Simulation summary

crystal  space group  theory  result
TiPd₉In₂  P4/mmm  r2SCAN  CIELAB lightness L* 86; color coordinate a* -1; b* (CIELAB color) 8; C* value in CIELAB color space 8
SrPd₅Sb₂  Immm  r2SCAN  intraband plasma frequency 3.52 eV; rms electron group velocity at E_F 4.20 ×10⁵ m/s; interconnect figure of merit ρλ 18.2 ×10⁻¹⁶ Ω m²; smallest principal plasma frequency 3.25 eV; highest plasma frequency ω_p in any direction 3.84 eV; figure of merit ρλ along the optimal transport axis 15.0 ×10⁻¹⁶ Ω m²
Fe3Ge  Pm-3n  r2SCAN  3d-projected local density of states at the Fermi level per eV per iron atom 0.30; 4s-projected local density of states at the Fermi level per eV per germanium atom 0.027; 4p-projected local density of states at the Fermi level per eV per germanium atom 0.23
MgRh₅In₄  P4/mmm  r2SCAN  unscreened Drude ħω_p 4.36 eV; lowest unscreened intraband plasma energy over electric-field directions 3.86 eV; ħω of the lowest plasmon 12.98 eV; −Re(ε)/Im(ε) at a wavelength of 633 nm 0.06; solar energy absorption of an opaque layer 45 %; daylight transmittance of a 10 nm film 29 %